First-principles data

Calculations on an In atom (bonded to 5 O; to 4 O without the defect; 3.96 Å from the defect) at an O vacancy (charge +2; the missing O was bonded to 1 In and 3 Zn; nearest metals Zn at 1.9 Å, Zn at 2.1 Å, In at 2.6 Å, Zn at 2.9 Å and Ga at 3.3 Å) in InGaZnO₄ quenched into the amorphous state at 270 K ps⁻¹ with LAK on r2SCAN geometries (remark: such values missed their lab check, which had only other elements; a learned potential made the glass; includes a lasting rearrangement of the glass) yield a ¹¹⁵In quadrupolar coupling constant C_Q of -317 MHz.